crystal  symmetry  method  nearest neighbours (Dy–I) [Å]
monoclinic DyI₃  C2/m, No. 12  r2SCAN+rVV10  3.02